Simulation summary

InAlP2 (#122), V_In center
functional: r²SCAN with HSE06 band edges
remark: further charges may be stable
FWHM at 300 K of the luminescence from hole capture by a centre of charge -2: 0.26 eV

SnGeO4 (#109), Ge_Sn center
functional: r²SCAN with HSE06 band edges
300 K emission peak width (FWHM) for capture of a CBM electron by the +1 charge state: 0.64 eV